crystal	case	theory	remark	result
tetragonal BaTiO$_3$	Pb-for-Ba substitution, chemical potentials referenced to the elemental phases	rev-vdW-DF2 with HSE06 band edges	the perfect host is probably unstable at 0 K; not checked against measurements	defect formation enthalpy with the Fermi energy at midgap 4.28 eV; most stable charge state with the Fermi level at midgap 0.00 e
aqueous acid attack by H$_3$O⁺ on cluster-modeled SiGe (Ge(SiH$_3$)$_3$-OH) with hydrolytic Ge-O bond rupture	plus 3 explicit H2O, etchant conc. 1 M, proceeding associatively	ωB97M-V/SMD//B3LYP-D4	this method missed its lab check; a structure keeps a stray imaginary mode	free energy of the adduct intermediate relative to the isolated reactants at 25 °C 16.0 kJ mol⁻¹
3C polytype of SiC (F-43m) with vanadium substituting for 3.12% of the silicon at a dopant density of 1.5×10²¹ cm⁻³	ordered neutral dopants, r2SCAN lattice parameters of the pristine host, site symmetry -42m, spin-orbit coupling neglected	LAK on r²SCAN geometries	not checked against measurements; another form is close in energy, and other methods may prefer it	theoretical mean energy of the lowest majority-channel V d in-gap level relative to the valence band top 1.27 eV; theoretical bottom of the lowest majority-spin V d level in the gap (above the valence band edge) 1.19 eV; theoretical upper edge of the lowest majority-spin V d impurity band in the gap above the valence band edge 1.34 eV; occupation of the lowest majority-spin V d level in the band gap 100 %; share on V of the lowest majority-spin V d level in the gap 82 %
bare (111)-oriented Ir	band of the bend of CH bonded to two C and Ir (mixed with the C-C stretch of CH bonded to two C and Ir; the highest in wavenumber of 5 such; 2 modes per cell) at the reacting site before the step C5H5* + H* → CpH (earlier: CpH dissociates at a bond to H), cell covering 1.0 square nanometres	r²SCAN+rVV10	such values missed their lab check in r2SCAN+rVV10	lower end of the band's harmonic frequency range 1362 1/cm; position of the band's highest-lying mode in the harmonic approximation 1397 1/cm